{"formula": "ZrMoC", "sg": "I41md", "xc": "r²SCAN", "average DOS within approximately ±0.2 eV of the Fermi level [states/eV per atom]": 0.525, "free-carrier plasma energy averaged over all directions [eV]": 2.611, "in-plane Drude plasma frequency [eV]": 2.800, "Drude ħω_p (c-axis component) [eV]": 2.184, "mean ρ_0 × λ over crystal directions [10⁻¹⁶ Ω m²]": 19.56, "basal-plane resistivity scaling figure of merit (ρ_0λ) [10⁻¹⁶ Ω m²]": 17.77}
{"formula": "B2NP", "sg": "P3m1", "case": "+0.8% uniaxial strain along [1-100]", "xc": "GFN1-xTB (tight binding)", "atomic volume [Å³ per atom]": 9.0}